## amorphous SiO2 surface bearing 4.1 OH groups per nm², reaction Ru(chd)(CO)3 → Ru(chd)(CO)2* + CO (Ru(chd)(CO)3 = tricarbonyl(1,3-cyclohexadiene)ruthenium) at a full inhibitor layer of acetic acid (bound by AcOH + OH* → C2H3O2* + H2O; 3.4 per nm²), less one molecule per cell,, A = 1.45 nm², P = 10 Pa
transition-state theory on ωB97M-V//r2SCAN+rVV10 results
remark: not checked against measurements; one patch of a glass that a learned potential made; the slab has a lower form; with estimated vibrations
Arrhenius activation energy of the reaction from the adsorbed state (250 °C): 1.38 eV
log10 of the rate constant of the reaction from the adsorbed state in s⁻¹ (250 °C): 1.0
log10 of the reverse rate constant in s⁻¹ (250 °C): 10.5
Arrhenius activation energy of desorption of the gaseous product (250 °C): 0.14 eV
log10 of the rate constant of desorption of the gaseous product in s⁻¹ (250 °C): 12.1
log10 of the reaction probability per collision (250 °C): -10.9